First-principles data

W on Si's site near the interface of SiO2 on Si(001) (model 3), 1.4 Å into the amorphous SiO2 from interface 2, at a site bonded to 4 O / DFT-r2SCAN (remark: one site in one model; one charge is only metastable; the same calculation in HSE06 missed its lab check) / transition level above valence band of Si (+1/0) -0.05 eV
a bilayer of ZrSSe (S-Zr-Se from the bottom) on HfSe2 in AbC CaB stacking, sites lettered from the bottom, anions in capitals, strained to a common lattice / rev-vdW-DF2 (remark: not checked against measurements) / electrostatic potential step (vacuum above minus below) -97.1 mV
quartz-type GeO₂, Hf_Ge center, charge 0, atom: O with 1 Ge at 1.73 Å and 1 Hf at 1.94 Å, 1.9 Å from the defect / PBEsol ΔSCF on r²SCAN geometries (remark: such values missed their lab check) / core-level O 1s binding-energy shift (relative to the perfect crystal) -0.64 eV
wurtzite AlN [P63mc], Be on Al's site next to Ti on Al's site, charge -1, spin 1/2, about Cs symmetry, nucleus: Ti with 5 N at 1.91 to 2.74 Å, part of the defect and with the most spin / r²SCAN on HSE06 geometries (remark: transition-metal guests' couplings missed their lab check; the orbital term is left out, and may be large; in a test radical the isotropic part was over 25% off the all-electron value) / axial ⁴⁷Ti hyperfine coupling b (A∥ = a + 2b) 14.5 MHz
amorphous In-Ga-Zn oxide (In:Ga:Zn = 1:1:4), O atom (bonded to 2 In and 2 Zn; 3.54 Å from the defect) at an O vacancy (charge 0; the missing O was bonded to 1 In and 3 Zn; nearest metals Zn at 1.5 Å, Zn at 1.6 Å, Zn at 1.6 Å, In at 2.4 Å and Zn at 3.6 Å) / HSE06 on r²SCAN geometries (remark: such values missed their lab check; a learned potential made the glass; the sign means little, as η is near 1) / quadrupole coupling C_Q of ¹⁷O 3.08 MHz
the aqueous cleavage of the Si-O bond of Si(OH)2-O in the ring Si(OH)2O(SiH2O)3 (a cluster model of SiO2) by OH⁻ with N(CH3)4⁺, 3 further explicit waters, etchant at 1 mol/L, its parts already together, associative path / LC-ωPBE-D3(BJ)/SMD//B3LYP-D4 (remark: this method missed its lab check) / Gibbs energy of the reactant complex relative to the separated reactants (25 °C) -19.0 kJ/mol / Gibbs energy of the first transition state relative to the separated reactants (Si-O forms and H transfer, 25 °C) 38.1 kJ/mol / Gibbs energy of the intermediate relative to the separated reactants (adduct, 25 °C) -3.2 kJ/mol / Gibbs energy of the second transition state relative to the separated reactants (Si-O breaks, 25 °C) 25.2 kJ/mol / Gibbs energy of the product complex relative to the separated reactants (25 °C) -21.7 kJ/mol
monoclinic HfO2 [P21/c], Ba on Hf's site, charge -1, spin 1/2, about C1 symmetry, nucleus: O with 2 Hf at 2.00 to 2.06 Å, 1 O at 2.04 Å and 1 Ba at 2.45 Å, 2.04 Å from the atom with the most spin / DD-PBE0 on HSE06 geometries (remark: this charge is never the stable one) / isotropic ¹⁷O hyperfine coupling a -62.3 MHz / axial ¹⁷O hyperfine coupling b (A∥ = a + 2b) -72.8 MHz / quadrupole coupling eQVzz/h of ¹⁷O -6.42 MHz / net spin on the atom (in its Voronoi cell) 0.430 electrons
dicobalt hexacarbonyl tert-butylacetylene adsorbed on bare TiN(111), ending in Ti, not dissociated, surface concentration 0.68E14 cm-2 / rev-vdW-DF2 (remark: partly dissociated, with a bond stretched by over 18%; at best metastable, as a reacted form is lower in r2SCAN+rVV10) / shortest bond from adsorbate Co to surface Ti 2.57 Å
a-GaZnO (Ga:Zn = 5:1), 11 O atoms (those within 4 Å of the defect) at an O vacancy (charge 0; the missing O was bonded to 3 Ga; nearest metals Ga at 1.5 Å, Ga at 1.8 Å, Ga at 2.4 Å, Zn at 3.2 Å and Ga at 3.5 Å) / DFT-r2SCAN (remark: not checked against measurements; a learned potential made the glass) / mean initial-state O 1s binding-energy shift (relative to the same atoms without the defect) 0.00 eV
first transition state in the aqueous cleavage of the Ge-O bond of Ge(OH)3-OH by H2O2 (keeping its O-O bond), 3 further explicit waters, etchant at 1 mol/L, associative path; at this point: Ge-O forms and H transfer / ωB97M-V/SMD//B3LYP-D4 / Ge-O Wiberg bond order (bond to the leaving group) 0.67 / intrinsic atomic orbital charge on the central Ge 1.73 e / intrinsic atomic orbital charge on the leaving O -0.83 e / Ge-O Wiberg bond order (forming bond) 0.37
4H-SiC (space group P6₃mc) in which V replaces 2.78% of the Si atoms (1.3×10²¹ cm⁻³), neutral dopant in a periodic supercell, quasi-cubic site with 4 C neighbors, undoped r2SCAN lattice parameters, Cs site symmetry, without SOC / TASK on r²SCAN geometries (remark: not checked against measurements) / calculated band gap of the undoped host 2.955 eV
bare Al(111), O atom (in C5H7CuO2; bonded to C, and to Al of the surface) of the adsorbed product of the step Cu(acac)2 → Cu(acac)* + acac*, coverage 0.91 per nm² / PBEsol ΔSCF on r²SCAN+rVV10 geometries (remark: its lab check passed, but had no case like this; the product may have lower forms) / core-level O 1s binding energy (from the Fermi level, calibrated to one measured line) 532.06 eV
WSi₂ [No. 139], diffusion of interstitial rhodium / optB86b-vdW on r²SCAN geometries (remark: not checked against measurements; may not be converged with the cell's size) / solution energy at the highest saddle (against bulk Rh) 6.97 eV
clean Pt(111), reaction AlMe2(OiPr) → AlMe(OiPr)* + Me* (dissociative adsorption), slab model with a 1.07 nm² lateral cell / r²SCAN+rVV10 (remark: its electronic state is in doubt) / zero-point correction to the reaction energy (from the separated reactants to the product) 0.03 eV
WC [No. 187], titanium diffusion by exchange with a vacancy, on the W sublattice, in a pair with one W vacancy / optB86b-vdW on r²SCAN geometries (remark: not checked against measurements; activation energies built on it missed their lab check) / migration barrier (within the (001) plane) 3.80 eV / upper bound on the migration barrier (in all three dimensions) 4.14 eV / top of the highest hop in which the guest moves (above the lowest guest-vacancy pair) 2.24 eV
ZrSiO₄ [No. 141], La_Zr-Hᵢ complex, charge 0, atom: Si with 4 O at 1.58 to 1.70 Å, 2.2 Å from the defect / HSE06 ΔSCF on r²SCAN geometries (remark: such values missed their lab check; the frozen core may make Si's shifts 10 to 20% too large) / core-level Si 2p binding-energy shift (relative to the perfect crystal) 0.46 eV
Al₂La [No. 227], anti-site disordering, LRO parameter 0.76, ordered = 1, random = 0, no phonons, orientation-averaged / PBEsol + Kubo-Greenwood (remark: not checked against measurements; from only two cells; the lattice partly rebuilt itself on relaxing) / residual resistivity 135 μΩ cm
the reaction Hf(CH3O)(MeCp)2* → Hf(CH3O)(MeCp)* + (MeCp)* on Hf/N-terminated HfN(100) / r²SCAN+rVV10//rev-vdW-DF2 (remark: this method puts whole depositions too far uphill) / reaction energy (each species adsorbed separately) -0.55 eV
MgO [Fm-3m], Al on Mg's site next to a vacancy of Mg, charge +1, spin 1, about C2v symmetry, nucleus: Mg with 6 O at 2.05 to 2.14 Å, 2.14 Å from the atom with the most spin, mean of 4 alike / PBEsol on HSE06 geometries (remark: the isotropic part lacks core polarization) / isotropic ²⁵Mg hyperfine coupling a 0.97 MHz / axial ²⁵Mg hyperfine coupling b (A∥ = a + 2b) -0.05 MHz
amorphous mixed oxide of indium, gallium and zinc in the atomic proportions 2:3:1, O atom (neighbours In at 2.04 Å (which has 5 O), In at 2.10 Å (6 O), In at 2.34 Å (4 O); 1.99 Å from the defect) at an O vacancy holding one H (charge -1; as H on metal; the missing O was bonded to 3 In and 1 Ga; nearest metals Ga at 2.0 Å, In at 2.3 Å, In at 2.3 Å, In at 2.4 Å and Ga at 2.8 Å) / r²SCAN ΔSCF (remark: not checked against measurements; a learned potential made the glass; it may ionize in a larger cell; metals trap two of the electrons, and in HSE06 such forms are almost never as stable as charge +1; includes a lasting rearrangement of the glass; without the cell's charged background, about 0.2 eV higher per unit of positive charge) / core-level O 1s binding-energy shift (relative to its element's mean in the defect-free film) -1.21 eV
amorphous mixed oxide of indium, gallium and zinc in the atomic proportions 2:1:3, Zn atom (bonded to 4 O; 3.99 Å from the defect) at an O vacancy holding one H (charge -1; as H on metal; the missing O was bonded to 2 In, 1 Ga and 1 Zn; nearest metals In at 2.0 Å, In at 2.2 Å, Zn at 2.5 Å, Ga at 3.0 Å and Zn at 3.1 Å) / DFT-r2SCAN (remark: such values missed their lab check; a learned potential made the glass; metals trap two of the electrons, and in HSE06 such forms are almost never as stable as charge +1) / quadrupole coupling C_Q of ⁶⁷Zn -15.0 MHz / field-gradient asymmetry η 0.13
a-InZnO (In:Zn = 1:1), O atom (bonded to 3 In and 1 Zn; 3.48 Å from the defect) at interstitial H (charge -1; as a hydroxyl; nearest metals In at 2.5 Å, In at 2.5 Å, In at 2.7 Å, Zn at 2.8 Å and In at 2.9 Å) / DFT-r2SCAN (remark: such values missed their lab check; a learned potential made the glass; it may ionize in a larger cell; metals trap two of the electrons, and in HSE06 such forms are almost never as stable as charge +1) / quadrupole coupling C_Q of ¹⁷O -1.90 MHz / field-gradient asymmetry η 0.75
carbon on the oxygen site with added hydrogen near the interface of a-Al₂O₃ on a-In₃GaZn₂O₈, 0.3 Å from interface 1 on the amorphous Al₂O₃ side / HISS (remark: one site in one model; one charge is only metastable; the glass itself may hold the carrier; includes a wider rearrangement of the stack; its depth differs with its charge; the same calculation in HSE06 missed its lab check) / transition level above valence band of amorphous In3GaZn2O8 (+3/-1) 3.37 eV / transition level above valence band of amorphous In3GaZn2O8 (+1/0) 3.99 eV
the gas-phase reaction Ca(Me-amd)2 → Ca(Me-amd) + Me-amd, Me-amd: N,N'-dimethylacetamidinato / a collision-limit estimate on ωB97M(2)//PBE0-D3(BJ) (remark: not checked against measurements) / log10 of an upper bound on the high-pressure rate constant in s⁻¹ (200 °C) -25.5 / log10 of an upper bound on the high-pressure rate constant in s⁻¹ (300 °C) -17.4 / log10 of an upper bound on the high-pressure rate constant in s⁻¹ (400 °C) -11.7